perovskite-phase SrTiO3 with Zr occupying 7 of the Ti sites in 8 formula units, single stress-free SQS cell, P-1 by r²SCAN+rVV10 (remark: not checked against measurements) → avg. bond distance for Sr 2.685 Å, min. Sr bond length 2.492 Å, effective number of nearest neighbors around Sr 8.2, largest deviation of Sr from its ideal lattice site 0.20 Å, avg. bond distance for Zr 2.091 Å, min. Zr bond length 2.073 Å
diamond (C), Sc_C, charge state -1 by r²SCAN + T-matrix (remark: not checked against measurements) → ν_res for phonon scattering 4.9 THz
WS2 multilayer with 3 layers ordered AbA, CaC, AbA from bottom to top, stacking listed bottom to top, anions in uppercase, symmetric dual-gate doping, electronic temperature 300 K, fixed atomic positions by DFT (LDA) (remark: not checked against measurements; rough if the carriers fill a light pocket) → Fermi energy minus valence-band-edge energy at a sheet hole density of 3×10¹³ cm⁻² -100 meV, Fermi energy minus valence-band-edge energy at a sheet hole density of 1×10¹³ cm⁻² -24 meV, Fermi energy minus valence-band-edge energy at a sheet hole density of 0.3×10¹³ cm⁻² 20 meV, Fermi level position with respect to the CBM for 0.3×10¹³ electrons/cm² -72 meV, Fermi level position with respect to the CBM for 1×10¹³ electrons/cm² -39 meV, Fermi level position with respect to the CBM for 3×10¹³ electrons/cm² -3 meV
amorphous InGaZnO4 (cooled at 270 K/ps), O atom (bonded to 1 Ga and 3 Zn; 3.13 Å from the defect) at an O vacancy (charge +2; the missing O was bonded to 2 In and 2 Zn; nearest metals In at 2.2 Å, In at 2.4 Å, Zn at 2.7 Å, Zn at 2.9 Å and Zn at 3.1 Å) by LAK on r²SCAN geometries (remark: such values missed their lab check; a learned potential made the glass) → ¹⁷O quadrupolar coupling constant C_Q 1.67 MHz
(0001)-oriented β-Si3N4 covered by OH and NH species at respective areal densities of 6.0 and 6.0 per nm², etch step (*N)SiF3 + HF(g) → *NH + SiF4(g) (HF breaking the last Si-N back bond; once the site has reacted with 2 HF), simulation box with 1.50 nm² in-plane area by transition-state theory on HSE06-D3(BJ)//r²SCAN+rVV10 (remark: r2SCAN+rVV10 missed its lab check on barriers; a higher saddle may lie on the way; the reference surface relaxed to a lower form; the surface is metastable, as it has a lower form) → log10(r/s⁻¹) for barrier crossing per vacant site from the gas at 1 Torr and 25 °C -6.6, log10(r/s⁻¹) for barrier crossing per vacant site from the gas at 1 Torr and 250 °C -3.0, log10(r/s⁻¹) for barrier crossing per vacant site from the gas at 1 Torr and 600 °C -1.1, log10 k (k in s⁻¹, reaction from the adsorbed state, 25 °C) -6.1, log10 k (k in s⁻¹, reaction from the adsorbed state, 250 °C) 1.6, log10 k (k in s⁻¹, reaction from the adsorbed state, 600 °C) 5.7
hydroxylated wurtzite ZnO(0001), with 5.6 bridging OH per nm², reaction O-H* + RuO4 → O-RuO3(OH)*, 1.08 nm² cell, gas at 10 Pa by transition-state theory on HSE06-D3(BJ)//r²SCAN+rVV10 (remark: r2SCAN+rVV10 missed its lab check on sticking probabilities; a higher saddle may lie on the way; includes a rearrangement of the surface; its electronic state is in doubt; the path was followed in a higher electronic state; the polar slab has an unscreened field) → k_B T² d ln k/dT for the reaction from the adsorbed state at 250 °C 0.41 eV, log k (base 10, k in s⁻¹) for the surface reaction from the adsorbed state at 250 °C 8.8, log10 of the site-normalised forward rate (s⁻¹) at 250 °C, reverse step neglected 3.9
N_O in amorphous In-Ga-Zn-O (In:Ga:Zn = 1:1:4), O site originally coordinated by three Zn at 1.87, 1.92 and 1.93 Å and one In at 2.24 Å by DFT-HSE06 (remark: a learned potential made the glass; not checked against measurements, and a related check on crystals missed; one site in one model) → (+/-) transition level above the valence band 1.71 eV
interstitial Ni inside the layer in free-standing monolayer 1T-PtSe2 by DFT-HSE06 (remark: such sites, shapes and spins missed their lab check) → total spin magnetisation (q = +1) 3 μ_B, d_min(Ni–Se) in charge state +1 2.39 Å, atomic charge of Ni by Bader partitioning, total charge +1 0.74 e, total spin magnetisation (q = 0) 2 μ_B, d_min(Ni–Se) in charge state 0 2.39 Å, atomic charge of Ni by Bader partitioning, total charge 0 0.73 e